First-principles data

bare W(110) versus amorphous SiO2 with 4.1 OH per nm², initial uptake of HfCl4 after the inhibitor butanoic acid (100 Pa; a layer with a one-molecule gap in each cell wherever it stays), precursor at 10 Pa by transition-state theory on rev-vdW-DF2//r2SCAN+rVV10 (no better than guessing on published processes) (remark: this method missed its lab check on sticking probabilities; first steps on ideal surfaces, not a film's selectivity; one patch of a glass that a learned potential made; the limits are for a further step that takes 1 s or no time; the slab has a lower form; this approach missed its lab check on selectivity; uptake on SiO2 is rough; uptake on W(110) is rough) → lower limit of log10 of the uptake-rate ratio W(110)/SiO2 at 350 °C -2.1, upper limit of log10(R_W(110)/R_SiO2) for uptake at 350 °C 0.0